Simulation summary

PbPt on amorphous HfO2; DFT (r2SCAN) (remark: a learned potential made the glass; this method failed a lab check: effective work function on HfO₂); effective work function: 4.227 eV
crystalline TiWC2 on amorphous HfSiO4 with 7 O/nm² between them; DFT (r2SCAN) (remark: a learned potential made the glass; this method failed its lab check); effective work function: 4.473 eV
crystalline NbWC2 gate on HfO2, interfacial oxygen 2 nm⁻²; DFT (r2SCAN) (remark: a learned potential made the glass; this method failed its lab check); effective work function: 4.944 eV
Sb3Tl gate on SiO2; DFT (r2SCAN) (remark: a learned potential made the glass); effective work function: 3.929 eV; electrode work function (WF) after interface cleavage: 3.773 eV; work of separation with slabs frozen at the interface geometry: 0.141 J/m²